CsI in Fm-3m / r2SCAN / computed smallest direct gap 4.458 eV; vs lab value: CsI (Pm-3m): band gap = 6.2 eV
ordered W$_{0.75}$Mo$_{0.25}$O$_{3}$ in P4/mmm, -3% axial strain in the [001] direction / HSE06@PBE / computed smallest direct gap 1.790 eV